DFT results

## Cd₃STe₂ (space group Imm2, No. 44), -3% biaxial strain in the (001) plane, other dimensions held
r2SCAN+rVV10 results
electron effective mass m*: 0.11 m₀

## Ag4CuCl5 (space group R3m), +2.4% biaxial strain in the (0001) plane, other dimensions held
PBEsol results
remark: doubtful: the gap is so narrow that the bands may be inverted
electron effective mass m*: 0.22 m₀

## lanthanum titanium oxide (La₄Ti₃O₁₂) (space group R3̄, No. 148)
PBEsol results
electron effective mass m*: 1.60 m₀

## C₈H₈Br₄ (space group P2₁/c, No. 14), at 0.5 GPa
r2SCAN+SOC results
remark: doubtful
electron effective mass m*: 2.29 m₀

## hafnium iron platinum antimonide (Hf₂FePtSb₂) (space group I4̄2d, No. 122), -2.4% biaxial strain in the (001) plane
AK13 results
remark: doubtful
electron effective mass m*: 2.23 m₀

## NaYSSe (space group R3m, No. 160)
AM05 results
electron effective mass m*: 0.53 m₀

## Sn₃O₄ (tritin tetraoxide) (space group P2₁/c, No. 14), -0.75% uniaxial strain along [001]
AK13 results
electron effective mass m*: 0.62 m₀

## C₃H₁₂GaN (space group R3m, No. 160), at 2 GPa
r2SCAN+D4 results
remark: doubtful
electron effective mass m*: 1.79 m₀

## Mg2Pb5S5Se2 (space group R3m)
BEEF-vdW results
electron effective mass m*: 0.32 m₀

## AgCN (silver(I) cyanide) (space group R3m, No. 160), +1% biaxial strain in the (11-20) plane
mTASK results
electron effective mass m*: 0.74 m₀

## Nb2Sn3S10 (space group C2/m), +4.5% shear strain between [010] and [100]
r2SCAN+D3(BJ) results
electron effective mass m*: 1.01 m₀

## silver scandium sulfide (AgScS₂) (space group P3m1, No. 156)
PBEsol results
electron effective mass m*: 0.82 m₀

## TaF₅ (tantalum(V) fluoride) (space group P4/n, No. 85), on the lattice of VF5
TASK results
electron effective mass m*: 3.15 m₀

## CaBiPO₆ (space group P312, No. 149)
HSE06 results
electron effective mass m*: 0.51 m₀

## Ag₃AsS₄ (silver tetrathioarsenate) (space group Pmn2₁, No. 31), +2.25% shear strain between [100] and [010]
r²SCAN results
remark: doubtful: the cell may not be fully relaxed
electron effective mass m*: 0.17 m₀

## LiZnSeH (space group R3̄m, No. 166)
TASK results
electron effective mass m*: 0.47 m₀

## KRhSe2 (space group R-3m), -1% uniaxial strain along [0001]
PBEsol results
electron effective mass m*: 0.28 m₀

## Pb₄ZnSeTe₄ (space group R3m, No. 160)
r²SCAN results
remark: doubtful: this method may have relaxed the cell to another structure than the given one
electron effective mass m*: 0.19 m₀

## potassium palladium selenide (K₂PdSe₂) (space group Cmc2₁, No. 36)
LDA results
electron effective mass m*: 0.59 m₀

## Cu₂ZnSiSSe₃ (space group Cm, No. 8)
LDA results
electron effective mass m*: 0.09 m₀

## barium magnesium copper antimonide (Ba₃Mg₂Cu₂Sb₄) (space group P3̄m1, No. 164)
HSE06 results
remark: doubtful: the k-points may have missed a band edge, or a crossing of bands
electron effective mass m*: 0.32 m₀

## C₄H₁₀N₂O₄ (space group P2₁/c, No. 14)
rVV10 results
remark: doubtful
electron effective mass m*: 4.18 m₀

## Mg₂GeS₄ (space group P3̄m1, No. 164), on the lattice of Mg2SiS4
PBEsol results
electron effective mass m*: 0.27 m₀

## SiP₂O₆F₂ (space group P3̄, No. 147), +0.75% biaxial strain in the (0001) plane
HSE06+D3 results
electron effective mass m*: 0.54 m₀

## Ca₂Cu₂ZnO₂S₂ (space group I4/mmm, No. 139)
PBEsol results
electron effective mass m*: 0.22 m₀

## TlSeS (space group P2₁/c, No. 14)
r2SCAN+D3(BJ) results
electron effective mass m*: 0.74 m₀

## Ba₃ZnP₂O (space group P4/mmm, No. 123), at 3 GPa
PBEsol results
remark: doubtful: the gap is so narrow that the bands may be inverted
electron effective mass m*: 0.38 m₀

## tetragonal bismuthyl bromide
vdW-DF-cx results
remark: doubtful: it relaxed to a cell whose proportions differ from the given one's by over 8%
electron effective mass m*: 0.43 m₀

## delafossite AgInO2 (space group R-3m), +1.2% shear strain between [11-20] and [0001]
PBEsol results
remark: doubtful: the gap is so narrow that the bands may be inverted
electron effective mass m*: 0.30 m₀

## C₂H₆Zn (space group P2₁/c, No. 14), at 1 GPa
r2SCAN+D4 results
electron effective mass m*: 0.97 m₀

## SiO₂ (silicon dioxide) (space group P2₁, No. 4), +3% shear strain between [100] and [010]
LDA results
electron effective mass m*: 0.66 m₀
expt.: SiO2 (amorphous): electron mass = 0.5 m_e (film, tunnelling effective mass, thermally grown thin oxide, Fowler-Nordheim tunnelling)

## Y6ScInN8 (space group P2/m)
PBEsol results
electron effective mass m*: 0.21 m₀